Q: What does r²SCAN-D4//ωB97X-D3(BJ) give for the gas-phase dissociative ionization e⁻ + GeCp2 → GeCp + Cp⁺ + 2 e⁻ (remark: not checked against measurements)?
A: The thermochemical threshold at 0 K is 10.83 eV.

Task: estimate the DFT (r2SCAN) result for an In atom (neighbours O at 2.02, 2.07, 2.14, 2.18 and 2.28 Å; nearest metal Zn at 3.03 Å; 2.74 Å from the defect) at an O vacancy holding one H (charge 0; as H on metal; the missing O was bonded to 2 In and 1 Ga; nearest metals Ga at 2.1 Å, Ga at 2.3 Å, In at 2.5 Å, In at 2.7 Å and In at 3.4 Å) in amorphous InGaZnO4 (a-InGaZnO4) (remark: not checked against measurements; a learned potential made the glass; it may ionize in a larger cell; this method's Ga and In couplings were 30 to 70% too small in two measured radicals; the isotropic part lacks core polarization; this form is never the stable one in HSE06).
Answer: Fermi contact term for ¹¹⁵In 232 MHz, ¹¹⁵In hyperfine interaction along the principal axis of weakest coupling 228 MHz, ¹¹⁵In A-tensor principal value (middle by absolute value) 229 MHz and largest-magnitude eigenvalue of the In-115 hyperfine matrix 238 MHz